Relaxed structures from a DFT study of an Al vacancy near the interface of pseudomorphic Al0.5Ga0.5N on GaN(0001)

They can include metastable forms and reference structures, such as a clean host or a free molecule. Learned potentials proposed many of the starting structures, and made any amorphous part.

A periodic cell (Al39Ga120N160, charge +3), relaxed in r2SCAN:
319
Lattice="12.7344 0 0 0 11.0283 0 0 0 25.6158" pbc="T T T"
N 6.421 7.352 0.415
N 0.005 1.84 0.714
N 3.174 1.837 0.664
N 6.372 1.839 0.712
N 9.562 1.833 0.669
N 1.592 4.599 0.675
N 4.78 4.577 0.71
N 7.96 4.579 0.674
N 11.148 4.601 0.714
N 0.006 7.359 0.663
N 3.178 7.366 0.708
N 9.572 7.367 0.713
N 1.6 10.109 0.712
N 4.765 10.114 0.672
N 7.983 10.115 0.711
N 11.148 10.107 0.671
Ga 4.761 0.948 1.346
Ga 11.147 0.91 1.341
Ga 9.58 3.647 1.342
Ga 12.727 9.195 1.345
Ga 1.582 0.922 1.359
Ga 7.99 0.943 1.353
Ga 3.127 3.639 1.369
Ga 6.41 3.657 1.385
Ga 12.729 3.671 1.354
Ga 4.597 6.328 1.402
Ga 8.15 6.327 1.387
Ga 1.534 6.411 1.368
Ga 11.172 6.433 1.352
Ga 3.186 9.235 1.387
Ga 9.576 9.202 1.361
Ga 6.374 9.409 1.389
N 1.597 0.921 3.299
N 4.775 0.918 3.289
N 7.962 0.919 3.296
N 11.145 0.919 3.291
N 0.006 3.68 3.297
N 3.185 3.677 3.296
N 6.371 3.675 3.307
N 9.551 3.676 3.289
N 1.596 6.433 3.296
N 4.781 6.434 3.274
N 7.957 6.433 3.277
N 11.148 6.436 3.295
N 0.003 9.189 3.291
N 3.187 9.192 3.308
N 6.367 9.186 3.277
N 9.558 9.193 3.302
Ga -0.001 1.84 3.947
Ga 11.147 4.595 3.947
Ga 6.378 7.355 3.94
Ga 3.183 1.832 3.959
Ga 6.371 1.828 3.954
Ga 9.56 1.837 3.95
Ga 1.587 4.592 3.96
Ga 4.78 4.574 3.963
Ga 7.968 4.581 3.962
Ga 3.169 7.364 3.963
Ga 9.569 7.364 3.954
Ga 12.732 7.359 3.956
Ga 1.583 10.115 3.954
Ga 4.768 10.118 3.964
Ga 7.981 10.116 3.955
Ga 11.151 10.116 3.951
N 0.003 1.839 5.89
N 3.188 1.839 5.895
N 6.368 1.838 5.892
N 9.552 1.838 5.891
N 1.595 4.596 5.895
N 4.777 4.598 5.891
N 7.961 4.597 5.892
N 11.144 4.595 5.889
N 0.004 7.353 5.894
N 3.189 7.351 5.891
N 6.368 7.352 5.871
N 9.551 7.351 5.889
N 1.595 10.109 5.893
N 4.779 10.109 5.893
N 7.959 10.108 5.889
N 11.146 10.109 5.892
Ga 1.591 0.92 6.544
Ga 4.778 0.921 6.547
Ga 7.962 0.92 6.543
Ga 11.146 0.92 6.539
Ga 0 3.675 6.542
Ga 3.183 3.676 6.546
Ga 6.37 3.675 6.546
Ga 9.556 3.675 6.542
Ga 1.592 6.432 6.546
Ga 4.779 6.434 6.546
Ga 7.961 6.434 6.541
Ga 11.145 6.431 6.542
Ga 0.002 9.191 6.544
Ga 3.184 9.193 6.547
Ga 6.37 9.19 6.542
Ga 9.555 9.191 6.542
N 1.594 0.919 8.489
N 4.777 0.918 8.488
N 7.959 0.918 8.487
N 11.144 0.92 8.483
N 0.002 3.677 8.488
N 3.186 3.677 8.487
N 6.367 3.677 8.488
N 9.55 3.677 8.484
N 1.595 6.434 8.487
N 4.778 6.434 8.487
N 7.957 6.434 8.482
N 11.143 6.434 8.487
N 0.002 9.19 8.486
N 3.185 9.189 8.489
N 6.368 9.187 8.482
N 9.55 9.19 8.486
Ga -0.001 1.838 9.129
Ga 3.185 1.839 9.13
Ga 6.368 1.838 9.132
Ga 9.553 1.839 9.125
Ga 1.594 4.596 9.131
Ga 4.776 4.595 9.134
Ga 7.961 4.597 9.129
Ga 11.142 4.595 9.129
Ga 0.002 7.353 9.128
Ga 3.184 7.351 9.134
Ga 6.369 7.353 9.132
Ga 9.55 7.352 9.129
Ga 1.592 10.109 9.132
Ga 4.778 10.108 9.131
Ga 7.958 10.108 9.13
Ga 11.145 10.111 9.125
N 3.187 1.841 11.078
N 6.365 1.839 11.083
N 9.553 1.839 11.073
N 12.732 1.837 11.079
N 1.596 4.597 11.08
N 4.773 4.596 11.086
N 7.959 4.598 11.078
N 11.14 4.593 11.079
N 3.184 7.35 11.086
N 9.547 7.35 11.08
N 0.004 7.352 11.077
N 6.368 7.352 11.08
N 1.592 10.107 11.083
N 4.778 10.108 11.08
N 7.954 10.107 11.081
N 11.145 10.11 11.072
Ga 1.593 0.92 11.708
Ga 4.774 0.918 11.719
Ga 7.961 0.92 11.707
Ga 11.14 0.918 11.717
Ga 0.001 3.676 11.708
Ga 3.184 3.676 11.725
Ga 6.367 3.678 11.714
Ga 9.549 3.674 11.717
Ga 1.591 6.433 11.725
Ga 4.777 6.434 11.719
Ga 7.956 6.433 11.725
Ga 11.144 6.433 11.707
Ga 3.185 9.189 11.715
Ga 6.366 9.187 11.726
Ga 9.553 9.191 11.706
Ga 12.732 9.19 11.718
N 1.623 0.938 13.66
N 4.744 0.9 13.684
N 7.99 0.938 13.658
N 11.111 0.902 13.682
N 0.031 3.695 13.66
N 3.156 3.66 13.696
N 6.394 3.697 13.671
N 9.519 3.658 13.682
N 1.564 6.418 13.695
N 7.924 6.417 13.693
N 4.806 6.451 13.676
N 11.174 6.451 13.658
N 3.215 9.204 13.672
N 6.336 9.168 13.694
N 9.583 9.209 13.657
N 12.702 9.173 13.682
Ga -0.001 1.839 14.269
Al 3.184 1.835 14.258
Ga 6.369 1.836 14.269
Al 9.552 1.839 14.258
Al 1.589 4.594 14.259
Ga 4.777 4.6 14.289
Al 7.962 4.594 14.259
Ga 11.142 4.596 14.269
Ga 3.188 7.35 14.288
Al 6.364 7.35 14.279
Ga 9.554 7.356 14.267
Al 12.732 7.354 14.257
Ga 1.589 10.111 14.268
Al 4.776 10.111 14.26
Ga 7.964 10.111 14.268
Al 11.142 10.111 14.258
N 3.149 1.815 16.159
N 9.518 1.82 16.157
N 0.027 1.855 16.233
N 6.397 1.852 16.233
N 1.553 4.574 16.159
N 7.929 4.574 16.157
N 11.17 4.613 16.232
N 6.325 7.329 16.195
N 12.697 7.335 16.157
N 9.582 7.372 16.228
N 1.617 10.127 16.232
N 4.742 10.095 16.158
N 7.992 10.128 16.229
N 11.109 10.091 16.157
N 4.804 4.62 16.275
N 3.219 7.365 16.275
Al 1.589 0.921 16.785
Ga 4.769 0.917 16.791
Al 7.967 0.921 16.786
Ga 11.133 0.914 16.79
Ga 3.162 3.662 16.778
Al 6.385 3.67 16.78
Ga 9.546 3.669 16.792
Al 12.73 3.676 16.787
Ga 1.567 6.423 16.777
Al 4.781 6.437 16.837
Ga 7.967 6.423 16.782
Al 11.142 6.435 16.786
Al 3.185 9.208 16.779
Ga 6.364 9.202 16.782
Al 9.556 9.193 16.788
Ga 12.722 9.188 16.789
N 1.618 0.94 18.688
N 8 0.94 18.687
N 0.028 3.696 18.688
N 6.42 3.68 18.685
N 7.947 6.41 18.745
N 11.172 6.451 18.688
N 3.213 9.235 18.683
N 6.343 9.194 18.745
N 9.587 9.209 18.688
N 4.744 0.903 18.762
N 11.109 0.9 18.758
N 3.132 3.641 18.754
N 9.519 3.658 18.76
N 1.535 6.408 18.753
N 4.809 6.453 18.846
N 12.7 9.171 18.759
Ga 3.102 7.407 19.249
Al 3.171 1.817 19.314
Ga 6.386 1.823 19.318
Al 9.55 1.838 19.317
Ga 12.731 1.844 19.313
Ga 4.783 4.498 19.251
Al 1.572 4.586 19.311
Al 7.967 4.596 19.322
Ga 11.144 4.599 19.317
Al 6.45 7.401 19.277
Ga 9.567 7.36 19.325
Al 12.707 7.353 19.314
Ga 1.581 10.126 19.313
Al 4.78 10.113 19.319
Ga 7.98 10.122 19.324
Al 11.135 10.11 19.316
N 3.146 1.816 21.218
N 9.516 1.819 21.216
N 1.555 4.576 21.218
N 7.918 4.581 21.22
Al 4.78 6.437 21.168
N 12.694 7.332 21.217
N 6.365 7.354 21.19
N 4.741 10.083 21.217
N 11.108 10.09 21.216
N 0.028 1.86 21.285
N 6.398 1.853 21.293
N 4.802 4.593 21.277
N 11.171 4.614 21.289
N 3.194 7.378 21.276
N 9.576 7.372 21.289
N 1.622 10.126 21.288
N 7.992 10.124 21.287
Al 1.585 0.923 21.832
Ga 4.769 0.908 21.839
Al 7.971 0.914 21.845
Ga 11.131 0.914 21.841
Ga 3.162 3.664 21.815
Al 6.385 3.676 21.827
Ga 9.54 3.67 21.845
Al 12.727 3.676 21.846
Ga 1.566 6.424 21.815
Al 11.133 6.434 21.846
Al 3.191 9.204 21.824
Al 9.555 9.192 21.846
Ga 12.718 9.189 21.836
Ga 7.939 6.436 21.895
Ga 6.364 9.178 21.893
N 1.61 0.947 23.739
N 8.019 0.944 23.748
N 6.417 3.685 23.744
N 11.181 6.45 23.746
N 3.216 9.231 23.741
N 4.725 0.917 23.817
N 11.116 0.897 23.811
N 9.527 3.641 23.815
N 0.041 3.704 23.75
N 3.136 3.654 23.802
N 1.548 6.412 23.801
N 8.026 6.351 23.811
N 9.599 9.213 23.751
N 12.702 9.17 23.812
N 6.336 9.306 23.801
Al 3.151 1.798 24.381
Ga 6.403 1.772 24.371
Al 9.564 1.832 24.38
Ga 12.721 1.852 24.376
Al 1.572 4.591 24.398
Al 7.985 4.59 24.384
Ga 11.14 4.601 24.37
Ga 9.544 7.363 24.359
Al 12.677 7.36 24.38
Al 4.789 10.121 24.381
Ga 7.974 10.095 24.356
Al 11.136 10.113 24.384
Ga 1.548 10.157 24.378
Ga 4.793 4.229 24.469
Ga 2.881 7.549 24.468
N 6.256 7.256 24.859

A periodic cell (Al39Ga120N160, charge +4, net moment 1 μB), relaxed in r2SCAN:
319
Lattice="12.7344 0 0 0 11.0283 0 0 0 25.6158" pbc="T T T"
N 6.425 7.352 0.416
N 0.005 1.841 0.716
N 3.176 1.837 0.666
N 6.372 1.839 0.715
N 9.561 1.833 0.671
N 1.593 4.599 0.677
N 4.781 4.578 0.71
N 7.96 4.579 0.677
N 11.148 4.601 0.716
N 0.007 7.359 0.665
N 3.179 7.366 0.708
N 9.573 7.367 0.716
N 1.6 10.109 0.714
N 4.766 10.113 0.674
N 7.984 10.115 0.714
N 11.149 10.108 0.673
Ga 4.762 0.946 1.342
Ga 7.989 0.942 1.349
Ga 11.147 0.911 1.337
Ga 9.579 3.648 1.338
Ga 12.729 3.671 1.35
Ga 11.172 6.433 1.349
Ga 12.728 9.195 1.341
Ga 1.583 0.922 1.355
Ga 3.129 3.64 1.365
Ga 6.41 3.657 1.381
Ga 4.609 6.335 1.391
Ga 8.142 6.333 1.378
Ga 1.537 6.412 1.364
Ga 3.187 9.234 1.383
Ga 9.577 9.202 1.358
Ga 6.375 9.398 1.38
N 1.597 0.921 3.3
N 4.776 0.918 3.29
N 7.963 0.919 3.296
N 11.145 0.919 3.292
N 0.006 3.68 3.298
N 3.186 3.677 3.296
N 6.371 3.675 3.307
N 9.552 3.676 3.29
N 1.596 6.433 3.296
N 4.782 6.435 3.27
N 7.957 6.433 3.275
N 11.149 6.435 3.296
N 0.003 9.189 3.292
N 3.187 9.192 3.308
N 6.367 9.185 3.275
N 9.559 9.193 3.302
Ga 0 1.84 3.939
Ga 6.371 1.828 3.947
Ga 9.559 1.837 3.943
Ga 11.147 4.595 3.94
Ga -0.001 7.359 3.949
Ga 6.378 7.355 3.933
Ga 9.568 7.363 3.946
Ga 1.583 10.115 3.947
Ga 7.98 10.115 3.946
Ga 11.151 10.116 3.943
Ga 3.183 1.833 3.951
Ga 1.588 4.593 3.953
Ga 4.78 4.576 3.954
Ga 7.968 4.582 3.953
Ga 3.171 7.363 3.954
Ga 4.769 10.117 3.955
N 0.004 1.839 5.889
N 3.189 1.839 5.894
N 6.369 1.838 5.891
N 9.553 1.838 5.89
N 1.596 4.596 5.894
N 4.779 4.599 5.888
N 7.962 4.597 5.89
N 11.146 4.595 5.888
N 0.005 7.352 5.892
N 3.19 7.351 5.888
N 6.369 7.351 5.87
N 9.552 7.35 5.887
N 1.596 10.109 5.892
N 4.781 10.109 5.891
N 7.959 10.107 5.887
N 11.146 10.109 5.891
Ga 1.594 0.92 6.536
Ga 4.78 0.92 6.539
Ga 7.963 0.919 6.535
Ga 11.147 0.92 6.532
Ga 0.002 3.675 6.535
Ga 3.186 3.676 6.538
Ga 6.372 3.675 6.537
Ga 9.557 3.675 6.534
Ga 1.594 6.432 6.538
Ga 4.78 6.434 6.538
Ga 7.963 6.434 6.533
Ga 11.147 6.431 6.534
Ga 0.004 9.191 6.536
Ga 3.186 9.192 6.538
Ga 6.372 9.189 6.534
Ga 9.556 9.19 6.534
N 1.593 0.919 8.485
N 4.776 0.918 8.484
N 7.957 0.918 8.483
N 11.143 0.92 8.479
N 0.001 3.677 8.484
N 3.185 3.678 8.483
N 6.366 3.677 8.484
N 9.549 3.677 8.48
N 1.594 6.434 8.483
N 4.777 6.434 8.483
N 7.956 6.434 8.478
N 11.142 6.434 8.483
N 0.001 9.191 8.482
N 3.184 9.189 8.485
N 6.366 9.187 8.479
N 9.549 9.19 8.482
Ga 3.182 1.84 9.128
Ga 6.364 1.838 9.13
Ga 9.549 1.839 9.123
Ga 12.73 1.838 9.127
Ga 1.591 4.597 9.129
Ga 4.772 4.596 9.132
Ga 7.957 4.597 9.127
Ga 11.139 4.595 9.126
Ga -0.001 7.353 9.126
Ga 3.181 7.352 9.132
Ga 6.366 7.353 9.13
Ga 9.546 7.352 9.127
Ga 1.589 10.109 9.13
Ga 4.775 10.109 9.129
Ga 7.954 10.108 9.127
Ga 11.141 10.111 9.123
N 3.187 1.841 11.074
N 6.364 1.839 11.078
N 9.553 1.839 11.068
N 12.732 1.837 11.075
N 1.596 4.597 11.075
N 4.773 4.596 11.081
N 7.959 4.597 11.073
N 11.14 4.593 11.074
N 3.183 7.35 11.081
N 9.546 7.349 11.076
N 0.004 7.352 11.072
N 6.368 7.352 11.075
N 1.592 10.107 11.078
N 4.778 10.108 11.075
N 7.954 10.107 11.076
N 11.145 10.11 11.068
Ga 1.596 0.92 11.713
Ga 4.777 0.917 11.724
Ga 7.964 0.919 11.711
Ga 11.143 0.917 11.722
Ga 0.004 3.676 11.712
Ga 3.187 3.676 11.73
Ga 6.37 3.678 11.719
Ga 9.552 3.674 11.722
Ga 1.594 6.433 11.73
Ga 4.78 6.434 11.723
Ga 7.958 6.432 11.73
Ga 11.147 6.433 11.711
Ga 0 9.189 11.723
Ga 3.188 9.189 11.72
Ga 6.369 9.186 11.731
Ga 9.556 9.191 11.711
N 1.623 0.938 13.657
N 4.744 0.9 13.681
N 7.99 0.938 13.655
N 11.111 0.902 13.679
N 0.031 3.695 13.657
N 3.156 3.661 13.692
N 6.394 3.697 13.668
N 9.519 3.659 13.679
N 1.564 6.418 13.691
N 7.924 6.417 13.69
N 4.806 6.451 13.673
N 11.174 6.451 13.655
N 3.215 9.204 13.669
N 6.336 9.168 13.691
N 9.583 9.209 13.654
N 12.702 9.173 13.679
Al 3.184 1.836 14.264
Ga 6.368 1.836 14.276
Al 9.551 1.839 14.264
Ga 12.733 1.839 14.276
Al 1.589 4.594 14.264
Ga 4.776 4.6 14.296
Al 7.961 4.595 14.265
Ga 11.141 4.596 14.276
Ga 3.188 7.351 14.295
Al 6.364 7.35 14.284
Ga 9.553 7.355 14.274
Al 12.731 7.355 14.263
Ga 1.588 10.111 14.275
Al 4.776 10.111 14.265
Ga 7.963 10.111 14.274
Al 11.142 10.111 14.264
N 3.149 1.815 16.159
N 9.518 1.82 16.157
N 0.027 1.856 16.232
N 6.397 1.852 16.232
N 1.553 4.574 16.159
N 7.929 4.574 16.157
N 11.17 4.613 16.232
N 6.325 7.329 16.194
N 12.697 7.335 16.157
N 9.582 7.372 16.228
N 1.617 10.127 16.232
N 4.742 10.094 16.159
N 7.992 10.128 16.229
N 11.109 10.091 16.157
N 4.804 4.62 16.273
N 3.219 7.365 16.273
Al 1.589 0.922 16.791
Ga 4.769 0.917 16.798
Al 7.968 0.921 16.792
Ga 11.133 0.914 16.797
Ga 3.162 3.662 16.785
Al 6.385 3.671 16.787
Ga 9.546 3.669 16.799
Al 12.73 3.676 16.793
Ga 1.567 6.424 16.784
Al 4.781 6.437 16.843
Ga 7.966 6.423 16.788
Al 11.143 6.435 16.793
Al 3.185 9.208 16.785
Ga 6.364 9.201 16.788
Al 9.556 9.193 16.794
Ga 12.722 9.188 16.796
N 1.617 0.94 18.69
N 7.999 0.939 18.69
N 0.028 3.696 18.69
N 6.419 3.681 18.688
N 7.946 6.41 18.748
N 11.172 6.451 18.69
N 3.212 9.234 18.686
N 6.343 9.193 18.747
N 9.586 9.209 18.69
N 4.744 0.903 18.764
N 11.109 0.901 18.759
N 3.133 3.642 18.756
N 9.519 3.658 18.762
N 1.535 6.409 18.755
N 4.808 6.453 18.841
N 12.699 9.171 18.761
Al 3.171 1.817 19.318
Ga 6.385 1.823 19.323
Al 9.549 1.838 19.322
Ga 12.731 1.844 19.318
Ga 4.782 4.501 19.257
Al 1.571 4.586 19.315
Al 7.966 4.596 19.327
Ga 11.144 4.599 19.322
Ga 3.104 7.405 19.256
Al 6.447 7.4 19.282
Ga 9.566 7.359 19.33
Al 12.707 7.353 19.319
Ga 1.58 10.126 19.318
Al 4.779 10.112 19.324
Ga 7.979 10.122 19.329
Al 11.134 10.11 19.32
N 3.146 1.815 21.221
N 9.515 1.82 21.219
N 1.554 4.576 21.221
N 7.918 4.582 21.224
Al 4.779 6.437 21.184
N 12.693 7.332 21.22
N 6.363 7.353 21.194
N 4.741 10.083 21.221
N 11.108 10.09 21.219
N 0.028 1.86 21.288
N 6.398 1.854 21.296
N 4.801 4.593 21.281
N 11.17 4.614 21.291
N 3.193 7.377 21.279
N 9.574 7.371 21.294
N 1.621 10.126 21.29
N 7.991 10.124 21.291
Al 1.584 0.923 21.835
Ga 4.769 0.908 21.842
Al 7.971 0.914 21.847
Ga 11.131 0.915 21.844
Ga 3.16 3.664 21.818
Al 6.385 3.676 21.83
Ga 9.54 3.671 21.848
Al 12.726 3.676 21.848
Ga 1.565 6.424 21.818
Al 11.132 6.434 21.849
Al 3.191 9.205 21.826
Al 9.555 9.192 21.849
Ga 12.718 9.189 21.839
Ga 7.937 6.437 21.898
Ga 6.364 9.177 21.896
N 1.61 0.947 23.742
N 6.417 3.685 23.746
N 11.178 6.45 23.75
N 3.216 9.231 23.744
N 4.726 0.915 23.82
N 8.018 0.943 23.751
N 11.116 0.898 23.814
N 9.525 3.643 23.818
N 0.04 3.705 23.753
N 3.135 3.653 23.805
N 1.548 6.412 23.804
N 8.018 6.358 23.82
N 9.6 9.213 23.754
N 12.702 9.17 23.815
N 6.337 9.297 23.808
Al 3.152 1.796 24.382
Ga 6.403 1.772 24.372
Al 9.564 1.833 24.381
Ga 12.721 1.852 24.376
Al 1.572 4.59 24.398
Al 7.983 4.59 24.386
Ga 11.14 4.6 24.37
Ga 9.545 7.365 24.362
Al 12.677 7.36 24.381
Al 4.788 10.119 24.383
Ga 7.976 10.095 24.357
Al 11.137 10.114 24.385
Ga 1.548 10.156 24.378
Ga 4.793 4.229 24.468
Ga 2.88 7.549 24.467
N 6.266 7.258 24.852

A periodic cell (Al39Ga120N160, net moment 1 μB), relaxed in r2SCAN:
319
Lattice="12.7344 0 0 0 11.0283 0 0 0 25.6158" pbc="T T T"
N 0.002 1.842 0.73
N 3.175 1.84 0.687
N 6.369 1.839 0.731
N 9.556 1.838 0.687
N 1.59 4.599 0.683
N 4.775 4.585 0.737
N 7.959 4.58 0.693
N 11.145 4.6 0.729
N 0 7.356 0.686
N 3.176 7.361 0.736
N 9.565 7.361 0.733
N 1.593 10.113 0.732
N 4.761 10.12 0.694
N 7.973 10.122 0.734
N 11.143 10.11 0.686
N 6.37 7.356 0.905
Ga 4.766 0.924 1.345
Ga 11.14 0.916 1.344
Ga 3.169 3.67 1.347
Ga 9.555 3.669 1.346
Ga 1.579 6.431 1.347
Ga 4.756 6.424 1.343
Ga 7.983 6.418 1.327
Ga 6.364 9.223 1.322
Ga 12.729 9.191 1.344
Ga 1.594 0.923 1.356
Ga 7.969 0.928 1.355
Ga 0.005 3.681 1.352
Ga 6.374 3.674 1.365
Ga 11.154 6.438 1.356
Ga 3.188 9.201 1.365
Ga 9.557 9.199 1.36
N 1.593 0.922 3.31
N 4.772 0.924 3.304
N 7.963 0.926 3.31
N 11.142 0.919 3.303
N 0.002 3.679 3.307
N 3.179 3.676 3.303
N 6.369 3.678 3.314
N 9.552 3.676 3.303
N 1.588 6.434 3.303
N 4.769 6.431 3.309
N 7.968 6.428 3.302
N 11.147 6.436 3.309
N 3.184 9.194 3.315
N 6.366 9.204 3.302
N 9.555 9.194 3.313
N 12.733 9.191 3.303
Ga -0.001 1.84 3.938
Ga 3.183 1.84 3.943
Ga 6.367 1.838 3.94
Ga 9.554 1.84 3.942
Ga 1.591 4.598 3.943
Ga 4.773 4.594 3.939
Ga 7.962 4.595 3.942
Ga 11.143 4.597 3.938
Ga 0.001 7.356 3.943
Ga 3.18 7.354 3.939
Ga 6.37 7.357 3.92
Ga 9.553 7.354 3.938
Ga 1.589 10.111 3.941
Ga 4.776 10.115 3.942
Ga 7.96 10.114 3.937
Ga 11.145 10.112 3.943
N 0 1.84 5.895
N 3.183 1.84 5.898
N 6.367 1.839 5.897
N 9.552 1.84 5.898
N 1.591 4.597 5.897
N 4.775 4.596 5.896
N 7.96 4.596 5.897
N 11.143 4.597 5.895
N 0 7.354 5.898
N 3.183 7.354 5.896
N 6.367 7.354 5.885
N 9.552 7.354 5.895
N 1.591 10.111 5.897
N 4.775 10.112 5.898
N 7.96 10.111 5.895
N 11.143 10.111 5.898
Ga 1.591 0.921 6.531
Ga 4.775 0.921 6.531
Ga 7.959 0.92 6.53
Ga 11.143 0.921 6.53
Ga -0.001 3.677 6.53
Ga 3.183 3.678 6.531
Ga 6.367 3.677 6.53
Ga 9.551 3.678 6.53
Ga 1.592 6.435 6.531
Ga 4.777 6.436 6.525
Ga 7.957 6.436 6.525
Ga 11.142 6.434 6.53
Ga 0 9.192 6.531
Ga 3.183 9.192 6.53
Ga 6.367 9.19 6.524
Ga 9.55 9.192 6.529
N 1.591 0.92 8.488
N 4.775 0.92 8.486
N 7.958 0.92 8.488
N 11.142 0.92 8.485
N -0.001 3.677 8.488
N 3.183 3.677 8.485
N 6.366 3.677 8.487
N 9.55 3.677 8.485
N 1.591 6.434 8.486
N 4.775 6.434 8.484
N 7.958 6.434 8.482
N 11.142 6.434 8.487
N -0.001 9.191 8.486
N 3.182 9.191 8.487
N 6.367 9.19 8.482
N 9.55 9.191 8.487
Ga 3.184 1.839 9.119
Ga 6.365 1.838 9.121
Ga 9.551 1.839 9.118
Ga 12.732 1.838 9.121
Ga 1.592 4.596 9.119
Ga 4.774 4.596 9.12
Ga 7.959 4.597 9.117
Ga 11.141 4.595 9.121
Ga 0 7.353 9.119
Ga 3.183 7.352 9.12
Ga 6.368 7.354 9.117
Ga 9.548 7.352 9.119
Ga 1.59 10.109 9.121
Ga 4.776 10.11 9.117
Ga 7.957 10.109 9.119
Ga 11.143 10.111 9.118
N 3.185 1.839 11.073
N 6.364 1.837 11.078
N 9.552 1.839 11.073
N 12.731 1.837 11.079
N 1.593 4.596 11.073
N 4.772 4.594 11.078
N 7.96 4.596 11.072
N 11.139 4.594 11.079
N 0.001 7.353 11.073
N 3.18 7.351 11.078
N 6.368 7.353 11.072
N 9.547 7.351 11.078
N 1.588 10.108 11.079
N 4.777 10.11 11.072
N 7.955 10.108 11.077
N 11.143 10.111 11.073
Ga 1.592 0.92 11.705
Ga 4.772 0.918 11.715
Ga 7.959 0.919 11.705
Ga 11.139 0.918 11.716
Ga 0 3.677 11.706
Ga 3.181 3.675 11.716
Ga 6.367 3.677 11.705
Ga 9.547 3.675 11.716
Ga 1.589 6.432 11.716
Ga 4.776 6.434 11.705
Ga 7.955 6.432 11.716
Ga 11.142 6.434 11.705
Ga 3.184 9.191 11.705
Ga 6.364 9.189 11.715
Ga 9.55 9.191 11.705
Ga 12.731 9.189 11.716
N 1.622 0.937 13.658
N 4.743 0.9 13.681
N 7.99 0.937 13.657
N 11.11 0.901 13.681
N 0.03 3.694 13.658
N 3.151 3.658 13.682
N 6.397 3.694 13.658
N 9.518 3.658 13.681
N 1.559 6.415 13.682
N 7.926 6.415 13.681
N 4.806 6.451 13.658
N 11.172 6.451 13.658
N 3.214 9.208 13.658
N 6.335 9.171 13.681
N 9.581 9.208 13.658
N 12.702 9.172 13.681
Ga 0 1.839 14.275
Al 3.183 1.837 14.262
Ga 6.367 1.838 14.274
Al 9.55 1.838 14.263
Al 1.59 4.594 14.262
Ga 4.775 4.596 14.275
Al 7.958 4.595 14.263
Ga 11.142 4.595 14.275
Ga 3.184 7.352 14.275
Al 6.366 7.352 14.263
Ga 9.55 7.353 14.275
Al 12.733 7.352 14.262
Ga 1.591 10.11 14.274
Al 4.775 10.109 14.262
Ga 7.959 10.11 14.275
Al 11.142 10.109 14.262
N 3.149 1.817 16.157
N 9.516 1.818 16.157
N 0.028 1.855 16.233
N 6.396 1.853 16.231
N 1.556 4.574 16.156
N 4.803 4.611 16.234
N 7.925 4.575 16.158
N 11.171 4.611 16.232
N 6.333 7.332 16.158
N 12.699 7.333 16.156
N 3.212 7.368 16.234
N 9.579 7.368 16.233
N 1.619 10.126 16.231
N 4.742 10.089 16.157
N 7.987 10.126 16.232
N 11.109 10.09 16.156
Al 1.594 0.921 16.798
Ga 4.767 0.913 16.803
Al 7.962 0.92 16.799
Ga 11.133 0.914 16.803
Al 0.002 3.678 16.799
Ga 3.172 3.669 16.8
Al 6.371 3.675 16.795
Ga 9.542 3.67 16.802
Ga 1.58 6.427 16.8
Al 4.779 6.435 16.799
Ga 7.95 6.428 16.803
Al 11.146 6.435 16.797
Al 3.186 9.194 16.795
Ga 6.358 9.185 16.803
Al 9.554 9.193 16.797
Ga 12.725 9.185 16.802
N 1.624 0.938 18.692
N 7.993 0.938 18.691
N 0.033 3.696 18.693
N 6.402 3.69 18.687
N 4.809 6.452 18.696
N 11.177 6.452 18.689
N 3.216 9.213 18.686
N 9.586 9.211 18.687
N 4.742 0.899 18.761
N 11.11 0.9 18.762
N 3.147 3.654 18.758
N 9.518 3.656 18.761
N 1.555 6.412 18.758
N 7.925 6.414 18.763
N 6.335 9.169 18.762
N 12.701 9.171 18.761
Ga 0.006 1.842 19.333
Al 3.178 1.831 19.331
Ga 6.374 1.837 19.336
Al 9.544 1.833 19.332
Al 1.585 4.591 19.331
Ga 4.782 4.589 19.318
Al 7.953 4.588 19.328
Ga 11.148 4.599 19.334
Al 12.727 7.349 19.329
Ga 3.182 7.36 19.318
Al 6.364 7.351 19.331
Ga 9.56 7.359 19.328
Ga 1.598 10.113 19.333
Al 4.77 10.104 19.333
Ga 7.967 10.112 19.335
Al 11.137 10.106 19.331
N 3.146 1.814 21.223
N 9.515 1.816 21.223
N 1.556 4.575 21.224
N 7.919 4.567 21.216
N 6.331 7.329 21.236
N 12.697 7.333 21.221
N 4.735 10.084 21.219
N 11.109 10.09 21.223
N 6.397 1.849 21.297
N 0.03 1.858 21.295
N 4.806 4.599 21.276
N 11.171 4.614 21.296
N 3.205 7.375 21.276
N 9.584 7.376 21.283
N 1.621 10.128 21.294
N 7.996 10.124 21.287
Al 4.772 6.43 21.802
Al 1.594 0.922 21.864
Ga 4.764 0.904 21.869
Al 7.964 0.914 21.869
Ga 11.133 0.914 21.863
Al 0.002 3.68 21.865
Ga 3.173 3.665 21.859
Al 6.371 3.672 21.861
Ga 9.538 3.668 21.864
Ga 1.579 6.43 21.859
Ga 7.946 6.431 21.85
Al 11.143 6.438 21.864
Al 3.188 9.194 21.862
Ga 6.36 9.178 21.895
Al 9.555 9.195 21.863
Ga 12.724 9.186 21.863
N 4.542 6.295 23.67
N 1.62 0.94 23.76
N 4.722 0.915 23.828
N 11.116 0.898 23.824
N 8.011 0.956 23.763
N 3.133 3.643 23.822
N 9.531 3.641 23.825
N 0.035 3.699 23.761
N 6.401 3.686 23.762
N 8.159 6.28 23.753
N 1.541 6.416 23.821
N 11.196 6.457 23.759
N 3.211 9.217 23.761
N 9.598 9.22 23.76
N 12.701 9.173 23.825
N 6.335 9.374 23.785
Ga 0.003 1.845 24.392
Al 3.167 1.832 24.404
Ga 6.373 1.819 24.39
Al 9.56 1.829 24.404
Ga 4.781 4.535 24.417
Al 7.959 4.54 24.422
Al 1.584 4.597 24.399
Ga 11.148 4.603 24.39
Ga 3.144 7.39 24.416
Ga 9.584 7.384 24.405
Al 12.729 7.359 24.403
Ga 1.589 10.118 24.394
Al 4.76 10.116 24.413
Ga 7.971 10.111 24.398
Al 11.145 10.113 24.401
